compound & method & remark & result \\
\hline
Al$_{0.8125}$Ga$_{0.1875}$As$_{0.1875}$Sb$_{0.8125}$/InAs, coherently strained to (001)-oriented GaSb & HSE06 with spin–orbit coupling & - & electron barrier from the first layer into the second -1.292 eV; hole barrier from the first layer into the second 0.191 eV; theoretical first layer's gap 1.363 eV; theoretical second layer's gap 0.263 eV \\
film of Hf$_2$Si on Si(001), with C segregated at the interface & r2SCAN & - & interface energy 1.19 J/m² \\
I41/a CaMoO4(001) on Cmcm Gd3NbO7(010) & r2SCAN+rVV10 with HSE06 band edges & 4f levels left out & valence offset (film less substrate) -1.99 eV; conduction offset (film less substrate) -1.43 eV \\
MgGa2 on F-terminated diamond(111) & r2SCAN with HSE06 band edges & this method failed its lab check & electron barrier 0.20 eV; hole barrier 5.10 eV \\